RPBE//rev-vdW-DF2 run on WO₂F(ads) → WOF(ads) + O(ads) on the W(110) surface finished: transition-state energy relative to the adsorbed reactant = 0.03 eV
HSE06 run on hafnon (HfSiO₄), pair made of H in an interstitial position and an O vacancy, energetically preferred configuration in each charge state (remark: not checked against measurements) finished: (-2/-1) double acceptor level above the valence band = 6.02 eV, d(ET − EV)/dp, -1/-2 level = 23 meV/GPa, pressure dependence of the (-1/-2) level depth below EC, d(EC − ET)/dP = 2 meV/GPa
rev-vdW-DF2 run on Mo(NH₂)(HF)F(ads) on β-Mo₂N(001) (Mo/N-term.) finished: total net Bader charge summed over the adsorbate atoms = -0.48 e, Δφ on adsorption at 1.08 nm² per adsorbate = -0.08 eV, largest harmonic frequency of the adsorbed species = 3399 cm^-1
B2GP-PLYP-D3(BJ)//ωB97X-D3(BJ) run on gaseous RhClBr2, name: dibromochlororhodium (remark: not checked against measurements; a ground state's spin is unsure; spin-contaminated) finished: VEA = 2.74 eV
rev-vdW-DF2 on r2SCAN+rVV10 geometries run on free-standing monolayer 1H-MoS₂ with one Nb_Mo substitutional defect and one adsorbed Cr atom (remark: not checked against measurements; assumes that the spin changes freely) finished: cross-layer diffusion barrier starting at the landing site = 3.39 eV
r2SCAN+rVV10 run on trisilylamine adsorbed on fluorinated β-Ga2O3(010), with 2.9 terminal F and 8.7 bridging F per nm², coverage 0.73 per nm², reacted: split into Si3NH8F (with F from the surface, on Ga) and H (on Ga), 1 Si-H bond opened (remark: not checked against measurements; the surface is metastable, as it has a lower form; other products may be lower) finished: ΔE_ads, reactive, from the gas phase (exothermic < 0) = -1.79 eV
harmonic transition-state theory on RPBE//rev-vdW-DF2 run on surface step Ti(C₂H₅)Cl₃* + H* ⟶ TiCl₃* + C₂H₆* on Al₃Ti(110) terminated by Al finished: log10 of the forward rate constant in site⁻¹ s⁻¹ at 200 °C and unit coverages = 7.3, log10 of the forward rate constant in site⁻¹ s⁻¹ at 300 °C and unit coverages = 8.4, log10 of the forward rate constant in site⁻¹ s⁻¹ at 400 °C and unit coverages = 9.2, log10 of the backward rate constant in site⁻¹ s⁻¹ at 300 °C and unit coverages = -0.5
LDA run on an antiparallel bilayer of SnS2 in AbC AcB stacking, at -2% biaxial strain, sites lettered from the bottom, anions in capitals (remark: not checked against measurements) finished: distance from the top atomic plane of the lower layer to the bottom atomic plane of the upper layer = 2.832 Å, dipole potential step (upper vacuum relative to lower vacuum) = 13.8 mV, wavenumber of the rigid-layer shear mode = 21.3 cm^-1, rigid-layer LBM frequency = 33.4 cm^-1, change in average atomic-site electrostatic potential from the bottom layer to the top layer = 15.7 mV